First-principles data

We ran HSE06 hybrid DFT on Bi3O2SbTe4 (space group Cm, No. 8) and found that its theoretical band gap is 1.05 eV.
We ran optB86b-vdW+SOC on TiLi2 (space group P6/mmm) (on the lattice of TiAg2) and found that its theoretical band gap is 0.00 eV.
When Rb2Au2HfS4 (space group C222) (on the lattice of Rb2Ag2HfS4) is calculated with AM05, the theoretical band gap is 0.90 eV.
We ran HSE06 hybrid DFT on In2B3Sb5 (space group R3m) and found that its theoretical band gap is 0.00 eV.
We ran HSE06 hybrid DFT on AlGaN4Sc2 (space group P4/mmm, No. 123) (at 3 GPa) and found that its theoretical band gap is 1.62 eV.
When AlGa3O8Zn2 (space group R-3m, No. 166) is calculated with HSE06 hybrid DFT, the theoretical band gap is 4.74 eV.
We ran r²SCAN+D3(BJ)-ATM on Ba4CuPt2Sb4Zn (space group Imm2, No. 44) (-3% strain along [001], no Poisson relaxation) and found that its theoretical band gap is 0.00 eV.
When Hf3O8Sn (space group Immm, No. 71) is calculated with HSE06 hybrid DFT, the theoretical band gap is 4.44 eV.